r2SCAN+rVV10 gives NpAgK2Cl8 (space group P2/m) a formation energy of -1.80 eV per atom.
DFT-r2SCAN predicts that Cu3Rh2Mg3 (space group Pmmm) has a permittivity at 633 nm (ε1) of -7.1 and a permittivity at 633 nm (ε2) of 17.